DFT results

* VFePd2 [P4/mmm]: r²SCAN+SOC m_orb(Fe) for M ∥ c 0.056 μB, orbital moment μ_L of Fe for spins parallel to the a axis 0.053 μB, orbital moment μ_L of Pd for spins parallel to the a axis 0.017 μB
* Al2O3 [Pbcn], gallium substitutional on aluminum, growth conditions giving the lowest defect formation energy: r²SCAN with HSE06 band edges formation energy (E_F = E_g/2) 0.42 eV
* orthorhombic BaPdS2(110) with a rhombohedral Ge4As2Te7(0001) overlayer: r²SCAN+rVV10 interface dipole 1.02 eV
* C15 EuIr2, 193Ir Mössbauer spectrum: r2SCAN iridium quadrupole splitting Δ -3.51 mm/s, EFG V_zz (Ir) -22.8 ×10²¹ V/m², asymmetry parameter η of the Ir EFG tensor 0.00
* PtSe2F [P-1]: r²SCAN+rVV10 entropy of lattice vibrations at 50 K 14.8 J/(mol K)
* ThCr2Si2-type RbCo2Se2: HSE06 computed minimum direct energy gap 1.30 eV
* Ba2Au3In6 [P-62m]: r2SCAN Au quadrupolar coupling constant C_Q (absolute value) 107 MHz, position of the highest-frequency peak in the gold NQR spectrum 59.9 MHz
* Mg8PtAg2 [C2/m]: r2SCAN EFG V_zz (Pt) -5.96 ×10²¹ V/m², asymmetry parameter η of the Pt EFG tensor 0.85
* CoIrZnGe [F-43m]: r²SCAN+SOC MAE density -6.15 MJ/m³, MCA energy -2.0 meV per magnetic atom
* CuNiF2 [R-3m]: r2SCAN Weiss temperature θ_W 64 K
* 1L-BiClTe/1L-HfS3: r²SCAN+rVV10 with HSE06 band edges (remark: this method failed a lab check: barrier for holes) VBM of the bottom layer relative to the top layer -0.693 eV
* Cs4Pr6OsI13 [C2/m]: r²SCAN+rVV10 formation enthalpy -1.5 eV/atom
* CaGa2P2 [P63/mmc], S on P's site: DD-RSH-CAM E(+1/0) - E_VBM 0.56 eV, E_CBM - E(+1/0) 0.20 eV, E(0/-1) - E_VBM 0.74 eV, E_CBM - E(0/-1) 0.01 eV
* K5PdAuO2 [P4/mmm], 197Au Mössbauer spectrum: r²SCAN+rVV10 gold quadrupole splitting Δ -0.04 mm/s, EFG V_zz (Au) -0.40 ×10²¹ V/m², asymmetry parameter η of the Au EFG tensor 0.00
* ordered SnTe0.2S0.8 [C2/m], conduction electrons: HSE06+SOC absolute Seebeck coefficient S(T = 900 K) at doping level N = 1e+18 cm⁻³ 8 μV/K, absolute Seebeck coefficient S(T = 900 K) at doping level N = 1e+21 cm⁻³ -82 μV/K
* NbPd6In [P4/mmm]: r2SCAN hyperbolic bandwidth 0.00 eV
* Ca2PdZn4Ga3 [P-4m2]: r2SCAN shear elastic modulus 19.7 GPa, Young's modulus 54.0 GPa, elastic anisotropy index Aᵁ 1.1
* InS [P-6m2]: r²SCAN+SOC intrinsic carrier concentration n_i at T = 600 K 1.2e+14 per cm³
* Fe2CoSi [P4mm]: r²SCAN+SOC MAE density -0.75 MJ/m³, MCA energy -0.068 meV per magnetic atom
* Ga4GeSb2Se [I-42m]: r²SCAN+rVV10 and r²SCAN hole polaron effective mass 0.30 m₀
* HgAu2Cl8 [C2/c]: r²SCAN+rVV10 Au quadrupolar coupling constant C_Q (absolute value) 42.5 MHz, position of the highest-frequency peak in the gold NQR spectrum 24.0 MHz
* Au2GeSb [R-3m]: r2SCAN EFG V_zz (Au) 1.16 ×10²¹ V/m², asymmetry parameter η of the Au EFG tensor 0.00, Au quadrupolar coupling constant C_Q (absolute value) 15.3 MHz, position of the highest-frequency peak in the gold NQR spectrum 7.64 MHz
* SrBiS2F [P4/nmm]: r²SCAN+SOC (remark: The undoped crystal's own electrons and holes change the coefficient by 10 μV/K or more up to 10¹⁸ per cm³ at 600 K and up to 10¹⁹ at 900 K, and the second set's often at heavier doping and lower temperature too. Those values, of which some even have their sign reversed, hang on the gap, and on giving electrons and holes the same relaxation time. r2SCAN usually makes a gap too narrow. HSE06 gives these bands a gap of 0.70 eV) σ_cc/τ at zero doping and T = 300 K 8.2e-07 ×10¹⁸ per Ω m s, σ_cc/τ at zero doping and T = 600 K 0.00015 ×10¹⁸ per Ω m s
* Co2MnO6 [C2/m]: r²SCAN+U+rVV10 conduction-band effective mass along b 2.7 m₀, electron effective mass perpendicular to the bc plane 3.1 m₀, effective mass of electrons along the crystallographic c axis 11 m₀